Relaxed structures from a DFT study of these cases:
- an N dangling bond (backed by three Ga) with added F near the interface of HfO2 on GaN(0001)
- an N dangling bond (backed by three Ga) near the interface of HfO2 on GaN(0001)

They can include metastable forms and reference structures, such as a clean host or a free molecule. Learned potentials proposed many of the starting structures, and made any amorphous part.

A periodic cell (FGa75H3Hf36N75O73, charge -1, net moment 1 μB), relaxed in r2SCAN:
263
Lattice="11.4785 0 0 -0.4415 11.47 0 0.3635 -0.1144 23.3649" pbc="T T T"
N 6.73 0.502 0.069
N 8.97 2.761 0.058
N 5.845 3.525 0.079
N 2.61 4.115 0.126
N 10.277 7.95 0.087
N 1.002 10.364 0.09
N 0.613 1.849 0.165
N 11.133 4.866 0.175
N 1.888 7.123 0.247
N 7.029 8.762 0.21
N 4.908 6.551 0.255
N 4.164 9.475 0.263
N 9.364 11.062 0.27
N 3.698 1.115 0.39
Ga 8.501 0.986 0.735
Ga 4.44 4.71 0.712
N 8.063 5.766 0.688
Ga 0.574 8.519 0.701
Ga 8.858 9.181 0.697
Ga 5.441 1.768 0.843
Ga 10.72 3.114 0.811
Ga 7.588 3.907 0.844
Ga 9.925 6.182 0.835
Ga 2.81 10.729 0.772
Ga 0.135 0.114 0.911
Ga 1.336 5.375 0.922
Ga 5.861 10.184 0.865
Ga 2.306 2.345 0.966
Ga 6.659 7.009 0.99
Ga 3.575 7.749 0.985
N 8.493 0.86 2.721
N 4.477 4.668 2.743
N 0.533 8.494 2.717
N 8.912 9.235 2.711
N 0.093 0.067 2.823
N 5.406 1.636 2.792
N 10.691 3.11 2.803
N 7.597 3.882 2.825
N 9.833 6.192 2.825
N 5.848 10.073 2.819
N 2.743 10.769 2.768
N 2.299 2.362 2.878
N 1.402 5.412 2.861
N 6.686 6.972 2.913
N 3.596 7.731 2.9
Ga 6.742 0.374 3.423
Ga 3.644 1.07 3.417
Ga 8.93 2.614 3.434
Ga 5.815 3.42 3.421
Ga 8.051 5.681 3.435
Ga 1.813 7.215 3.446
Ga 10.247 7.992 3.393
Ga 7.163 8.772 3.435
Ga 4.078 9.528 3.434
Ga 0.988 10.247 3.412
Ga 9.339 11.013 3.38
Ga 0.517 1.853 3.465
Ga 2.747 4.159 3.456
Ga 11.115 4.888 3.459
Ga 4.915 6.428 3.458
N 9.346 10.998 5.349
N 6.724 0.312 5.371
N 3.624 1.057 5.369
N 0.514 1.83 5.408
N 8.923 2.587 5.397
N 5.821 3.374 5.376
N 2.73 4.132 5.406
N 11.109 4.882 5.417
N 8.033 5.661 5.4
N 4.929 6.422 5.408
N 1.824 7.187 5.405
N 10.229 7.958 5.37
N 7.154 8.728 5.392
N 4.065 9.484 5.388
N 0.961 10.234 5.375
Ga 11.547 0.036 6.004
Ga 8.482 0.798 6.023
Ga 5.393 1.575 5.986
Ga 2.293 2.33 5.995
Ga 7.596 3.87 6.007
Ga 4.5 4.639 6.021
Ga 1.393 5.398 6.036
Ga 9.795 6.173 6.032
Ga 6.702 6.94 6.022
Ga 3.6 7.699 6.016
Ga 0.502 8.456 6.033
Ga 8.912 9.224 6.035
Ga 5.828 9.996 6.017
Ga 2.731 10.743 6.005
Ga 10.677 3.104 6.059
N 5.394 1.532 7.923
N 2.285 2.305 7.938
N 11.539 0.026 7.96
N 8.473 0.759 7.976
N 10.679 3.086 8.028
N 7.599 3.837 7.96
N 4.503 4.611 7.957
N 1.388 5.369 7.999
N 9.786 6.142 7.997
N 6.691 6.918 7.988
N 3.587 7.669 7.975
N 0.487 8.422 7.99
N 8.902 9.2 7.995
N 5.812 9.957 7.966
N 2.718 10.715 7.951
Ga 3.626 1.037 8.543
Ga 5.822 3.311 8.548
Ga 6.699 0.256 8.61
Ga 0.539 1.789 8.615
Ga 8.9 2.537 8.601
Ga 2.739 4.082 8.557
Ga 8.012 5.629 8.604
Ga 4.915 6.397 8.605
Ga 1.825 7.157 8.616
Ga 4.051 9.45 8.605
Ga 0.942 10.219 8.573
Ga 11.101 4.883 8.667
Ga 10.197 7.918 8.667
Ga 7.134 8.706 8.654
Ga 9.356 10.968 8.659
N 3.642 1.018 10.459
N 5.823 3.27 10.467
N 2.773 4.041 10.487
N 0.927 10.2 10.503
N 6.694 0.221 10.553
N 0.562 1.779 10.587
N 8.894 2.486 10.564
N 7.982 5.595 10.554
N 4.879 6.375 10.564
N 1.796 7.121 10.588
N 10.176 7.886 10.627
N 7.113 8.701 10.608
N 4.029 9.43 10.556
N 9.368 10.949 10.62
N 11.104 4.867 10.681
Ga 2.373 2.273 11.137
Ga 10.663 3.037 11.11
Ga 7.558 3.784 11.078
Ga 4.533 4.546 11.124
Ga 1.479 5.28 11.148
Ga 6.668 6.908 11.146
Ga 0.466 8.445 11.128
Ga 2.702 10.729 11.077
Ga 8.432 0.677 11.213
Ga 5.387 1.514 11.176
Ga 3.558 7.667 11.191
Ga 11.574 -0.016 11.254
Ga 9.697 6.126 11.337
Ga 5.761 9.96 11.3
Ga 8.876 9.174 11.37
O 7.534 3.624 12.937
O 4.839 4.212 12.931
O 2.104 5.223 12.939
H 8.866 9.236 12.918
O 2.473 10.998 12.854
O 5.305 1.295 12.968
O 2.506 2.344 13.018
O 10.559 2.77 12.95
O 6.41 6.862 12.976
O 0.609 8.554 12.997
O 0.31 0.045 13.116
O 8.262 0.559 13.128
O 9.236 6.168 13.12
O 3.362 7.831 13.065
O 5.595 9.922 13.151
Hf 1.524 6.964 13.905
Hf 0.675 1.896 13.98
Hf 8.791 2.382 13.982
Hf 6.491 5.078 14.065
Hf 3.876 0.795 14.172
Hf 5.098 7.985 14.173
Hf 1.199 10.133 14.308
Hf 3.401 4.279 14.351
O 4.739 6.004 14.621
O 11.461 5.872 14.682
Hf 6.828 10.999 14.699
O 6.8 8.889 14.925
O 1.833 0.754 15.149
O 1.544 3.369 15.141
O 8.897 4.022 15.138
Hf 9.473 6.041 15.051
O 3.036 10.375 15.131
O 10.43 1.733 15.332
O 2.444 5.811 15.429
O 5.488 0.354 15.53
O 3.944 2.488 15.496
O 1.464 8.198 15.468
O 7.699 1.594 15.558
O 7.466 6.278 15.595
O 5.992 4.038 15.715
O 11.283 10.043 15.74
O 8.517 10.561 15.838
O 4.256 8.298 16.077
O 9.684 7.775 16.29
Hf 0.747 4.81 16.359
Hf 10.661 0.052 16.605
Hf 7.795 8.664 16.602
Hf 5.916 2.165 16.695
Hf 4.113 10.314 16.822
O 10.137 5.053 16.883
Hf 9.348 3.051 17.038
Hf 2.975 7.041 16.991
O 6.19 10.148 16.992
Hf 2.375 2.136 17.077
Hf 0.027 8.527 17.181
O 4.581 5.713 17.313
O 11.619 3.183 17.365
Hf 6.572 5.375 17.357
O 2.382 4.309 17.524
O 0.746 6.517 17.47
O 0.828 0.845 17.564
O 7.483 3.408 17.557
O 3.546 0.46 17.651
O 6.688 7.433 17.842
O 2.031 8.841 17.845
O 9.746 1.272 18.011
O 4.364 2.809 18.143
O 10.511 10.097 18.13
O 6.086 0.902 18.341
O 8.081 9.43 18.6
Hf 10.397 5.77 18.792
O 8.446 5.926 18.795
O 4.409 9.626 18.756
Hf 3.801 4.72 18.965
Hf 6.289 10.522 19.046
Hf 11.491 2.041 19.088
O 3.151 6.737 19.053
O 10.729 7.723 19.087
O 10.004 3.64 19.227
O 5.928 4.737 19.192
O 2.101 2.292 19.257
Hf 4.171 1.205 19.586
Hf 7.589 7.568 19.696
Hf 2.848 8.762 19.705
Hf 9.572 10.271 19.893
O 11.268 0.427 20.34
O 2.286 10.6 20.257
O 8.272 -0.06 20.372
O 6.344 9.037 20.499
O 5.526 -0.041 20.618
O 1.94 4.78 20.569
O 5.383 2.458 20.77
O 7.926 2.85 20.893
O 10.434 5.687 20.865
O 1.393 7.629 20.916
O 9.006 8.467 20.867
O 11.481 2.828 21.121
Hf 6.258 4.342 21.115
O 4.32 4.967 21.108
O 6.55 6.565 21.084
O 3.935 7.92 21.248
O 11.146 9.693 21.177
Hf 9.702 3.752 21.321
Hf 10.879 7.682 21.28
Hf 6.957 1.129 21.372
O 2.825 1.396 21.397
Hf 0.97 11.236 21.496
Hf 2.796 6.31 21.623
Hf 1.874 3.129 21.682
F 8.166 5.03 21.865
Hf 5.735 8.12 22.123
H 9.785 10.973 22.618
H 3.956 1.087 22.739

A periodic cell (FGa75H3Hf36N75O73), relaxed in r2SCAN:
263
Lattice="11.4785 0 0 -0.4415 11.47 0 0.3635 -0.1144 23.3649" pbc="T T T"
N 6.733 0.495 0.07
N 8.967 2.751 0.072
N 5.85 3.512 0.103
N 2.607 4.096 0.109
N 10.276 7.947 0.086
N 1.007 10.351 0.091
N 0.615 1.823 0.151
N 11.12 4.859 0.207
N 1.89 7.11 0.234
N 7.032 8.748 0.218
N 4.919 6.533 0.258
N 4.17 9.462 0.258
N 9.365 11.053 0.272
N 3.703 1.1 0.39
Ga 8.5 0.97 0.742
Ga 4.432 4.692 0.706
Ga 0.58 8.511 0.694
Ga 8.859 9.179 0.691
Ga 10.729 3.084 0.797
N 8.072 5.756 0.756
Ga 9.927 6.192 0.816
Ga 2.814 10.715 0.771
Ga 0.139 0.094 0.912
Ga 5.441 1.748 0.854
Ga 2.304 2.329 0.947
Ga 7.593 3.887 0.862
Ga 1.347 5.362 0.909
Ga 5.862 10.176 0.864
Ga 6.658 7.002 0.989
Ga 3.58 7.736 0.974
N 8.49 0.846 2.725
N 4.471 4.654 2.74
N 0.529 8.478 2.711
N 8.909 9.226 2.708
N 0.092 0.051 2.823
N 5.402 1.62 2.799
N 10.69 3.091 2.795
N 7.59 3.866 2.847
N 1.397 5.4 2.85
N 9.812 6.176 2.829
N 5.846 10.061 2.817
N 2.741 10.753 2.765
N 2.296 2.348 2.865
N 6.685 6.957 2.923
N 3.592 7.718 2.891
Ga 6.738 0.361 3.428
Ga 3.637 1.054 3.416
Ga 8.934 2.593 3.438
Ga 5.8 3.401 3.427
Ga 11.119 4.861 3.447
Ga 1.81 7.202 3.442
Ga 10.244 7.996 3.385
Ga 7.162 8.771 3.433
Ga 4.075 9.515 3.433
Ga 0.988 10.233 3.411
Ga 9.339 11.005 3.382
Ga 0.521 1.834 3.462
Ga 2.739 4.139 3.451
Ga 8.035 5.661 3.458
Ga 4.899 6.412 3.455
N 9.344 10.986 5.348
N 6.721 0.3 5.373
N 3.619 1.047 5.366
N 0.51 1.82 5.403
N 8.92 2.577 5.396
N 5.816 3.363 5.378
N 2.725 4.122 5.399
N 11.103 4.873 5.404
N 8.028 5.65 5.41
N 4.927 6.411 5.403
N 1.822 7.176 5.397
N 10.225 7.942 5.358
N 7.149 8.714 5.388
N 4.062 9.473 5.385
N 0.958 10.222 5.372
Ga 11.545 0.025 6.005
Ga 8.479 0.785 6.026
Ga 5.387 1.561 5.988
Ga 2.29 2.319 5.996
Ga 7.591 3.855 6.015
Ga 4.494 4.628 6.021
Ga 1.392 5.389 6.033
Ga 9.792 6.161 6.037
Ga 6.696 6.93 6.03
Ga 3.596 7.691 6.016
Ga 0.503 8.445 6.03
Ga 8.909 9.213 6.033
Ga 5.822 9.986 6.019
Ga 2.727 10.733 6.006
Ga 10.675 3.092 6.059
N 5.392 1.525 7.922
N 2.283 2.298 7.935
N 2.717 10.707 7.949
N 11.537 0.018 7.957
N 8.472 0.752 7.975
N 10.677 3.08 8.024
N 7.596 3.829 7.962
N 4.5 4.605 7.955
N 1.384 5.361 7.992
N 9.785 6.135 7.995
N 6.687 6.911 7.989
N 3.585 7.661 7.972
N 0.484 8.415 7.983
N 8.9 9.191 7.99
N 5.811 9.949 7.964
Ga 3.623 1.03 8.545
Ga 6.697 0.25 8.611
Ga 0.538 1.782 8.616
Ga 8.898 2.529 8.604
Ga 5.818 3.303 8.55
Ga 2.736 4.074 8.558
Ga 8.01 5.622 8.607
Ga 4.912 6.39 8.609
Ga 1.822 7.15 8.616
Ga 4.049 9.443 8.606
Ga 0.94 10.212 8.574
Ga 11.1 4.876 8.669
Ga 10.196 7.911 8.668
Ga 7.132 8.699 8.656
Ga 9.355 10.962 8.66
N 3.641 1.015 10.46
N 5.821 3.267 10.467
N 2.771 4.039 10.486
N 0.927 10.197 10.502
N 6.694 0.217 10.552
N 0.562 1.775 10.585
N 8.893 2.482 10.564
N 7.981 5.592 10.553
N 4.878 6.371 10.565
N 1.795 7.119 10.587
N 10.177 7.883 10.624
N 7.114 8.698 10.607
N 4.029 9.427 10.555
N 9.368 10.944 10.619
N 11.104 4.863 10.678
Ga 2.373 2.27 11.139
Ga 10.664 3.033 11.11
Ga 7.556 3.781 11.078
Ga 4.531 4.542 11.126
Ga 1.478 5.277 11.15
Ga 6.668 6.906 11.147
Ga 0.466 8.443 11.13
Ga 2.702 10.726 11.08
Ga 8.432 0.673 11.214
Ga 5.387 1.51 11.177
Ga 3.558 7.665 11.193
Ga 11.574 -0.018 11.257
Ga 9.697 6.122 11.335
Ga 5.761 9.957 11.3
Ga 8.876 9.17 11.371
O 10.563 2.773 12.95
O 7.534 3.629 12.937
O 4.839 4.215 12.934
O 2.103 5.227 12.941
H 8.868 9.233 12.919
O 2.475 11.003 12.855
O 5.311 1.296 12.969
O 2.508 2.349 13.021
O 6.411 6.87 12.976
O 0.611 8.56 12.998
O 0.312 0.051 13.119
O 8.266 0.565 13.129
O 9.237 6.174 13.115
O 3.365 7.836 13.066
O 5.596 9.925 13.151
Hf 1.527 6.973 13.903
Hf 0.679 1.903 13.984
Hf 8.795 2.392 13.975
Hf 6.489 5.085 14.064
Hf 3.878 0.804 14.172
Hf 5.105 7.996 14.172
Hf 1.202 10.142 14.309
Hf 3.4 4.289 14.352
O 4.738 6.012 14.621
O 11.461 5.883 14.683
Hf 6.833 11.012 14.699
O 6.809 8.905 14.928
Hf 9.472 6.055 15.046
O 8.908 4.031 15.131
O 3.039 10.387 15.135
O 1.832 0.761 15.156
O 1.545 3.374 15.152
O 10.435 1.748 15.341
O 2.444 5.821 15.431
O 5.492 0.368 15.533
O 3.947 2.496 15.5
O 1.468 8.206 15.47
O 7.706 1.61 15.561
O 7.467 6.282 15.59
O 5.995 4.048 15.719
O 11.291 10.054 15.748
O 8.528 10.585 15.843
O 4.266 8.314 16.08
O 9.69 7.791 16.289
Hf 0.745 4.826 16.355
Hf 10.678 0.069 16.611
Hf 7.809 8.693 16.601
Hf 5.928 2.18 16.693
Hf 4.119 10.33 16.822
O 10.125 5.073 16.885
Hf 9.354 3.059 17.022
Hf 2.982 7.057 16.984
O 6.198 10.169 16.996
Hf 2.393 2.158 17.079
Hf 0.03 8.536 17.181
O 4.591 5.73 17.313
O 11.606 3.217 17.383
Hf 6.585 5.39 17.354
O 2.389 4.314 17.516
O 0.747 6.526 17.477
O 0.842 0.883 17.582
O 7.493 3.424 17.557
O 3.549 0.475 17.665
O 6.712 7.45 17.84
O 2.041 8.853 17.841
O 9.757 1.286 18.019
O 4.365 2.817 18.148
O 10.53 10.113 18.14
O 6.096 0.923 18.351
O 8.094 9.456 18.603
Hf 10.403 5.767 18.795
O 8.45 5.927 18.812
O 4.421 9.652 18.762
Hf 3.806 4.733 18.951
Hf 6.302 10.544 19.046
Hf 11.49 2.066 19.097
O 3.153 6.749 19.052
O 10.719 7.724 19.093
O 5.931 4.751 19.193
O 2.102 2.347 19.312
O 10.009 3.657 19.253
Hf 4.191 1.208 19.591
Hf 7.616 7.589 19.688
Hf 2.859 8.781 19.695
Hf 9.58 10.307 19.897
O 2.284 10.606 20.252
O 8.282 -0.025 20.375
O 11.284 0.454 20.352
O 6.357 9.049 20.498
O 5.546 -0.023 20.629
O 1.913 4.815 20.554
O 5.393 2.476 20.782
O 7.924 2.902 20.9
O 10.413 5.709 20.888
O 1.395 7.663 20.911
O 9.009 8.506 20.874
O 11.49 2.855 21.147
Hf 6.263 4.366 21.106
O 4.306 4.959 21.103
O 6.585 6.567 21.083
O 3.949 7.922 21.238
O 11.144 9.718 21.188
Hf 9.715 3.781 21.33
Hf 10.88 7.71 21.262
Hf 6.969 1.158 21.378
O 2.863 1.378 21.4
Hf 0.981 11.248 21.503
Hf 1.912 3.127 21.612
Hf 2.786 6.327 21.595
F 8.169 5.026 22.003
Hf 5.744 8.124 22.105
H 9.791 10.964 22.62
H 3.969 1.069 22.737

A periodic cell (FGa75H3Hf36N75O73, charge -2), relaxed in r2SCAN:
263
Lattice="11.4785 0 0 -0.4415 11.47 0 0.3635 -0.1144 23.3649" pbc="T T T"
N 6.737 0.462 0.092
N 0.599 1.784 0.104
N 5.814 3.5 0.098
N 2.562 4.122 0.055
N 11.051 4.81 0.133
N 8.096 5.582 0.134
N 10.275 7.911 0.093
N 0.991 10.335 0.105
N 8.978 2.702 0.175
N 7.037 8.713 0.218
N 4.855 6.526 0.261
N 1.871 7.1 0.284
N 4.15 9.458 0.293
N 9.355 11.023 0.283
N 3.685 1.09 0.374
Ga 4.403 4.678 0.69
Ga 0.556 8.49 0.718
Ga 8.861 9.143 0.689
Ga 8.502 0.943 0.782
Ga 5.428 1.74 0.835
Ga 10.733 3.045 0.832
Ga 7.576 3.89 0.846
Ga 9.806 6.13 0.799
Ga 6.763 6.821 0.808
Ga 2.791 10.712 0.781
Ga 0.123 0.072 0.917
Ga 2.283 2.339 0.884
Ga 1.269 5.341 0.883
Ga 5.866 10.142 0.893
Ga 3.567 7.725 1.019
N 4.445 4.637 2.729
N 0.517 8.47 2.728
N 8.902 9.209 2.707
N 0.075 0.043 2.83
N 8.476 0.825 2.755
N 5.391 1.605 2.789
N 2.277 2.343 2.824
N 10.688 3.081 2.816
N 7.575 3.864 2.821
N 1.363 5.385 2.83
N 9.792 6.16 2.79
N 6.702 6.904 2.785
N 5.837 10.038 2.833
N 2.725 10.751 2.776
N 3.583 7.708 2.924
Ga 6.721 0.345 3.436
Ga 3.62 1.06 3.404
Ga 8.91 2.594 3.425
Ga 5.792 3.396 3.407
Ga 2.713 4.134 3.431
Ga 11.083 4.872 3.445
Ga 8.029 5.649 3.429
Ga 4.929 6.399 3.403
Ga 1.794 7.181 3.439
Ga 10.226 7.954 3.375
Ga 7.148 8.703 3.382
Ga 4.06 9.509 3.439
Ga 0.971 10.224 3.416
Ga 9.323 10.979 3.392
Ga 0.515 1.827 3.465
N 6.698 0.297 5.383
N 3.6 1.047 5.365
N 0.496 1.811 5.408
N 8.894 2.571 5.394
N 5.794 3.355 5.367
N 2.701 4.115 5.387
N 11.081 4.869 5.405
N 8.005 5.64 5.396
N 4.919 6.402 5.37
N 1.801 7.166 5.401
N 10.206 7.936 5.356
N 7.13 8.695 5.362
N 4.043 9.472 5.389
N 0.94 10.219 5.377
N 9.324 10.977 5.359
Ga 11.525 0.018 6.01
Ga 8.46 0.782 6.026
Ga 5.367 1.565 5.995
Ga 2.272 2.32 6.001
Ga 10.651 3.088 6.044
Ga 7.562 3.849 6.012
Ga 4.474 4.625 6.001
Ga 1.368 5.378 6.032
Ga 9.767 6.159 6.021
Ga 6.675 6.919 6.019
Ga 3.588 7.677 5.993
Ga 0.475 8.44 6.025
Ga 8.887 9.199 6.024
Ga 5.811 9.973 6.006
Ga 2.708 10.73 6.004
N 5.368 1.537 7.938
N 2.259 2.299 7.944
N 4.469 4.604 7.939
N 2.692 10.703 7.949
N 11.512 0.017 7.963
N 8.449 0.749 7.981
N 10.644 3.077 8.009
N 7.552 3.824 7.975
N 1.357 5.359 7.996
N 9.749 6.141 7.982
N 6.655 6.91 7.986
N 3.573 7.661 7.954
N 0.451 8.425 7.981
N 8.88 9.191 7.992
N 5.79 9.957 7.959
Ga 3.6 1.022 8.548
Ga 6.674 0.257 8.617
Ga 0.503 1.786 8.61
Ga 8.871 2.529 8.604
Ga 5.765 3.319 8.594
Ga 2.719 4.078 8.576
Ga 11.055 4.875 8.648
Ga 7.981 5.62 8.597
Ga 4.877 6.374 8.611
Ga 1.802 7.165 8.585
Ga 7.109 8.704 8.638
Ga 4.03 9.441 8.602
Ga 0.916 10.216 8.587
Ga 10.171 7.906 8.676
Ga 9.333 10.962 8.672
N 3.616 1.001 10.458
N 5.74 3.301 10.532
N 2.738 4.047 10.504
N 7.939 5.593 10.544
N 1.776 7.159 10.528
N 0.902 10.214 10.521
N 6.67 0.238 10.566
N 0.515 1.784 10.57
N 8.86 2.486 10.565
N 11.022 4.872 10.639
N 4.839 6.353 10.569
N 7.093 8.712 10.584
N 4.015 9.432 10.558
N 9.347 10.953 10.64
N 10.149 7.873 10.652
Ga 2.332 2.267 11.107
Ga 10.631 3.046 11.118
Ga 7.51 3.776 11.065
Ga 1.394 5.313 11.079
Ga 6.625 6.917 11.091
Ga 0.451 8.448 11.134
Ga 2.681 10.725 11.108
Ga 8.409 0.687 11.24
Ga 5.345 1.517 11.199
Ga 3.538 7.66 11.171
Ga 11.556 0.003 11.295
Ga 4.449 4.563 11.303
Ga 5.749 9.97 11.293
Ga 9.635 6.11 11.362
Ga 8.849 9.175 11.37
O 1.843 5.315 12.818
O 2.478 2.116 12.946
O 7.525 3.612 12.915
O 6.438 6.922 12.921
H 8.837 9.221 12.921
O 2.563 10.897 12.913
O 5.281 1.334 12.996
O 10.566 2.804 12.967
O 0.656 8.562 12.997
O 3.453 7.775 13.061
O 0.347 0.084 13.15
O 8.279 0.599 13.163
O 4.782 4.415 13.151
O 9.073 6.076 13.167
O 5.669 9.952 13.152
Hf 1.627 6.953 13.846
Hf 0.759 2.001 13.991
Hf 8.807 2.42 14.013
Hf 6.817 5.23 14.029
Hf 3.852 0.831 14.195
Hf 5.177 8.086 14.172
Hf 1.195 10.141 14.334
O 0.048 5.918 14.679
Hf 6.892 11 14.758
O 5.15 6.204 14.858
Hf 3.983 4.442 15.02
O 6.878 8.9 14.957
O 1.755 3.445 15.077
O 8.757 4.131 15.116
Hf 9.603 6.11 15.1
O 1.8 0.851 15.245
O 2.976 10.485 15.254
O 10.398 1.832 15.357
O 2.579 5.914 15.388
O 5.53 0.323 15.548
O 1.462 8.245 15.49
O 7.705 1.622 15.6
O 5.998 4.04 15.598
O 4.05 2.418 15.708
O 7.611 6.395 15.698
O 11.293 10.126 15.76
O 8.539 10.569 15.903
O 4.261 8.404 16.064
Hf 0.85 4.781 16.291
O 9.78 7.846 16.252
Hf 10.651 0.124 16.608
Hf 5.97 2.123 16.742
Hf 7.8 8.563 16.685
O 10.266 5.036 16.782
Hf 4.139 10.373 16.887
Hf 2.953 7.177 16.962
O 6.235 10.096 17.039
Hf 9.334 3.14 17.061
O 4.495 5.517 17.127
Hf 2.306 2.096 17.183
Hf 0.058 8.593 17.176
O 0.228 3.142 17.296
Hf 6.523 5.446 17.282
O 0.808 6.513 17.431
O 2.434 4.251 17.487
O 7.429 3.488 17.551
O 0.781 0.831 17.696
O 3.512 0.463 17.801
O 6.523 7.424 17.92
O 2.058 8.901 17.872
O 9.678 1.346 17.993
O 10.476 10.137 18.118
O 6.092 0.822 18.312
O 4.376 2.803 18.328
O 8.641 6.271 18.412
O 8.105 9.313 18.643
Hf 10.514 5.831 18.718
O 4.425 9.65 18.815
O 3.277 6.779 18.945
Hf 3.795 4.733 18.973
Hf 11.337 2.109 19.128
O 9.995 3.765 19.055
O 10.927 7.802 19.095
Hf 6.342 10.432 19.084
O 5.955 4.936 19.176
O 1.901 2.455 19.385
Hf 4.284 1.148 19.664
Hf 2.854 8.74 19.748
Hf 7.572 7.383 19.776
Hf 9.61 10.195 19.895
O 8.344 -0.087 20.36
O 11.26 0.452 20.377
O 2.326 10.569 20.355
O 1.99 4.874 20.527
O 6.401 8.958 20.518
F 8.252 5.205 20.631
O 5.64 -0.06 20.669
O 5.584 2.422 20.736
O 10.615 5.733 20.809
O 9.05 8.337 20.832
O 1.496 7.594 20.964
O 11.331 2.97 21.123
Hf 6.331 4.335 21.09
O 4.351 4.857 21.087
O 8.036 2.924 21.199
O 3.976 7.874 21.24
O 11.167 9.7 21.202
O 6.501 6.533 21.279
Hf 10.967 7.676 21.285
Hf 7.096 1.117 21.419
O 2.891 1.425 21.355
Hf 1.808 3.141 21.489
Hf 0.965 11.266 21.516
Hf 9.706 4.034 21.664
Hf 2.903 6.266 21.72
Hf 5.734 8.147 22.179
H 9.771 10.967 22.632
H 3.96 1.054 22.719
